Task: estimate the HSE06 result for Cl substituting for C (Cl_C) (site 1 of 2) in NiZr4C3 (space group P63/mmc) (1 in 18).
Answer: ΔE_sub 0.45 eV